First-principles data

Q: What does DFT-PBE give for the neutral point defect Vac$_{Ga}$ (site 2 of 2) in AlGaInN$_{3}$ (Cm, #8) (supercell size: 36 atoms)?
A: The average outward movement of the atoms coordinating the defect site is 0.216 angstrom and the maximum host-atom displacement is 0.273 angstrom.

Q: What does DFT-PBEsol give for a neutral Ga vacancy in CuAu-ordered Ga2PAs (P-4m2) (32-atom cell)?
A: The average outward movement of the atoms coordinating the defect site is -0.259 angstrom and the maximum host-atom displacement is 0.381 angstrom.

Task: estimate the DFT (r2SCAN) result for the neutral point defect Al$_{As}$ in AlAsC$_{2}$Ti$_{4}$ (P-6m2, #187) (supercell size: 32 atoms).
Answer: average outward movement of the atoms coordinating the defect site 0.068 angstrom and maximum host-atom displacement 0.081 angstrom

Q: What does DFT-PBE give for a neutral As-on-Ga antisite (site 1 of 3) in In3Ga3P5As (P3m1) (36-atom cell)?
A: The average outward movement of the atoms coordinating the defect site is 0.109 angstrom and the maximum host-atom displacement is 0.168 angstrom.

Q: What does DFT-PBE give for the neutral point defect Hf$_{Mo}$ in HfMo$_{4}$Zr (F-43m, #216) (supercell size: 24 atoms)?
A: The average outward movement of the atoms coordinating the defect site is 0.049 angstrom and the maximum host-atom displacement is 0.054 angstrom.

Task: estimate the DFT-PBEsol result for a neutral Ga-on-In antisite (site 1 of 2) in InGa2AsSb2 (Cm) (36-atom cell).
Answer: average outward movement of the atoms coordinating the defect site -0.131 angstrom and maximum host-atom displacement 0.151 angstrom

Task: estimate the DFT-PBE result for the neutral point defect Vac$_{Se}$ (site 2 of 5) in Cd$_{6}$SSe$_{5}$ (Cm, #8) (supercell size: 24 atoms).
Answer: average outward movement of the atoms coordinating the defect site -0.146 angstrom and maximum host-atom displacement 0.870 angstrom

Q: What does DFT-PBEsol give for the neutral point defect Vac$_{N}$ (next to 4 Ti and 2 Zr) in NTiZr (Cmmm, #65) (supercell size: 24 atoms)?
A: The average outward movement of the atoms coordinating the defect site is 0.057 angstrom and the maximum host-atom displacement is 0.115 angstrom.